Calculations on an O atom (bonded to 3 In; 3.43 Å from the defect) at interstitial H (charge -1; as a hydroxyl; nearest metals In at 2.5 Å, In at 2.6 Å, In at 2.7 Å, Zn at 2.8 Å and In at 2.8 Å) in a-InGaZnO (In:Ga:Zn = 3:1:1) with r²SCAN (remark: such values missed their lab check; a learned potential made the glass; metals trap two of the electrons, and in HSE06 such forms are almost never as stable as charge +1; includes a lasting rearrangement of the glass) yield a C_Q(¹⁷O) of 5.02 MHz and a quadrupolar asymmetry of 0.30. With LAK on r2SCAN geometries, we obtain for an O atom (bonded to 2 Ga and 1 Zn; 3.02 Å from the defect) at an O vacancy holding one H (charge +1; as H on metal; the missing O was bonded to 3 Ga; nearest metals Ga at 1.9 Å, Ga at 2.4 Å, Ga at 2.6 Å, Ga at 3.0 Å and Zn at 3.3 Å) in non-crystalline Ga-Zn oxide of metal composition Ga:Zn = 2:1 (remark: such values missed their lab check; a learned potential made the glass; includes a lasting rearrangement of the glass) a C_Q(¹⁷O) of -4.90 MHz. With r²SCAN, we obtain for an O atom (bonded to 4 Ga; to 3 Ga without the defect; 2.31 Å from the defect) at an O vacancy holding one H (charge +1; as H on metal; the missing O was bonded to 3 Ga; nearest metals Ga at 1.8 Å, Ga at 2.0 Å, Ga at 2.3 Å, Ga at 3.1 Å and Ga at 3.2 Å) in amorphous Ga2O3 (remark: such values missed their lab check; a learned potential made the glass) a C_Q(¹⁷O) of 3.36 MHz and a quadrupolar asymmetry of 0.80. With r2SCAN with semicore states, we obtain for an O atom (bonded to 2 In, 1 Ga and 1 Zn at 1.96 to 2.20 Å) in amorphous InGaZnO4 (defect-free, quenched sample 7) (remark: such values missed their lab check; a learned potential made the glass) a C_Q(¹⁷O) of -3.18 MHz.